Computed values

HISS predicts that SrPdAl3 [I4mm] (+3.38% shear strain between [001] and [110]) (remark: without LO-TO splitting) has a highest-frequency Γ mode without LO–TO splitting of 295 cm⁻¹.
HSE06 gives inverse perovskite InLa3O (pressure: 1 GPa) (remark: without LO-TO splitting) a highest-frequency Γ mode without LO–TO splitting of 349 cm⁻¹.
SevenNet-0 (machine-learned potential) predicts that Sn2CdAs2 [R-3m, No. 166] ([11-20]–[1-100] shear strain: +4.5%) (remark: without LO-TO splitting) has a highest-frequency Γ mode without LO–TO splitting of 157 cm⁻¹.
PET-OMat-S (machine-learned potential) gives CuNiO2 [C2/m] (-1% biaxial strain in the (001) plane) (remark: without LO-TO splitting) a highest-frequency Γ mode without LO–TO splitting of 539 cm⁻¹.
PET-OMat-S+D3(BJ) (machine-learned potential) predicts that Al5P4As [Imm2] (remark: without LO-TO splitting) has a highest-frequency Γ mode without LO–TO splitting of 454 cm⁻¹.
PBEsol predicts that Ag2MgSiS4 [I-42m, No. 121] (pressure: 1 GPa) (remark: without LO-TO splitting) has a highest-frequency Γ mode without LO–TO splitting of 503 cm⁻¹.
PBEsol gives B4N2AsP [Pm, No. 6] (pressure: 3 GPa) (remark: without LO-TO splitting) a highest-frequency Γ mode without LO–TO splitting of 1026 cm⁻¹.
LDA gives WC-type MoC (ε_biax = +2% in the (0001) plane) (remark: without LO-TO splitting) a highest-frequency Γ mode without LO–TO splitting of 600 cm⁻¹.